Simulation summary

| crystal | symmetry | method | remark | result |
|---|---|---|---|---|
| P6$_3$mc ZnO(0001)A/Fd$\bar{3}$m Si(111) interface, fit 2 | - | r²SCAN+rVV10 | - | work of separation 2.52 J/m²; shortest distance across 1.62 Å; interface dipole 0.847 eV |
| a-Ga$_{0.6}$Zr$_{0.4}$O$_{1.7}$/4H-SiC interface | - | r²SCAN | a learned potential made the glass | insulator density 5.08 g/cm³; insulator's optical permittivity 3.84 |
| Hf$_3$P | Cmcm | r²SCAN | - | energy above competing phases 11 meV/atom; states at Fermi level 0.53 per eV per atom |
| NiSi/BeTe(001) Schottky contact | - | r²SCAN with HSE06 band edges | this method failed a lab check: a barrier's change between two contacts on one III–V crystal; this method failed a lab check: a barrier's change between two nitrides or other such compounds on Si or Ge | electron barrier 1.88 eV; hole barrier 0.528 eV |
| I4/m Ti$_5$Se$_4$(110)/Fm$\bar{3}$m MgSe(100) contact | - | r²SCAN+rVV10 with HSE06 band edges | this method failed a lab check: a barrier's change between two metals on one substrate | electron barrier 0.391 eV; hole barrier 2.15 eV |
| P42/n Nb3Si(100) on Fm-3m Li3Sb(100) | - | r²SCAN+rVV10 | - | shortest distance across 2.39 Å; interface dipole 1.60 eV |
| P$\bar{3}$m1 CaI$_2$(0001)/R3m InSe(0001) interface, fit 2 | - | r²SCAN+rVV10 | - | work of separation 0.159 J/m²; shortest distance across 3.76 Å; interface dipole -0.151 eV |
| P6$_3$mc GaN(10$\bar{1}$0)/I4$_1$/amd TbVO$_4$(110) interface | - | r²SCAN+rVV10 | - | work of separation 1.06 J/m²; shortest distance across 1.87 Å; interface dipole -0.850 eV |